Simulation summary

## BNbO₄(110) surface (space group I4₁/amd, no. 141), 4.4 Å slab
WC results
calculated smallest direct gap: 2.468 eV

## AlCl₃ (space group C2/m, no. 12)
PBE+D3(BJ) results
mean electron mass: 1.05 electron masses

## WSeTe (space group P6₃mc, no. 186), nanosheet, 3 ML
rev-vdW-DF2 results
remark: doubtful
electron affinity: 5.25 eV

## NbWMoC₃(010) surface (space group Amm2, no. 38), 7.4 Å slab
PET-OMat-S (machine-learned potential) results
surface energy: 3.14 J/m²